Calculated properties

Q: What does HSE06 on r2SCAN geometries give for a Ga atom (bonded to 6 O; to 5 O without the defect; 2.05 Å from the defect) at an O vacancy (charge +2; the missing O was bonded to 1 In, 2 Ga and 1 Zn; nearest metals In at 2.0 Å, Ga at 2.0 Å, Zn at 2.2 Å, Ga at 2.4 Å and Ga at 3.4 Å) in amorphous indium gallium zinc oxide with an atomic ratio of In:Ga:Zn = 2:3:1 (remark: such values missed their lab check; a learned potential made the glass; includes a lasting rearrangement of the glass)?
A: The ⁷¹Ga quadrupolar coupling constant C_Q is 11.1 MHz.

Q: What does r2SCAN with semicore states give for a Ga atom (bonded to 5 O at 1.82 to 2.05 Å) in amorphous indium gallium zinc oxide with an atomic ratio of In:Ga:Zn = 3:2:1 (defect-free, melt-quenched sample 7) (remark: such values missed their lab check; a learned potential made the glass)?
A: The ⁷¹Ga quadrupolar coupling constant C_Q is 11.8 MHz.

Q: What does r²SCAN give for a Ga atom (bonded to 5 O; to 4 O without the defect; 2.47 Å from the defect) at an O vacancy (charge +2; the missing O was bonded to 2 Ga and 1 Zn; nearest metals Ga at 2.1 Å, Ga at 2.5 Å, Zn at 2.6 Å, Ga at 2.9 Å and Ga at 3.3 Å) in Ga-Zn-O in the amorphous phase (Ga:Zn at. ratio 5:1) (remark: such values missed their lab check; a learned potential made the glass; includes a lasting rearrangement of the glass)?
A: The ⁷¹Ga quadrupolar coupling constant C_Q is 9.2 MHz and the asymmetry ηQ of the quadrupole coupling tensor is 0.82.

Task: estimate the LAK on r2SCAN geometries result for a Ga atom (bonded to 5 O; 3.56 Å from the defect) at an O vacancy holding one H (charge -1; as H on metal; the missing O was bonded to 2 In and 1 Zn; nearest metals In at 1.8 Å, In at 1.9 Å, Zn at 2.2 Å, Ga at 2.8 Å and Ga at 3.0 Å) in a-InGaZnO4 (remark: such values missed their lab check; a learned potential made the glass; the structure isn't a minimum in HSE06; it may ionize in a larger cell; metals trap two of the electrons, and in HSE06 such forms are almost never as stable as charge +1).
Answer: ⁷¹Ga quadrupolar coupling constant C_Q 13.9 MHz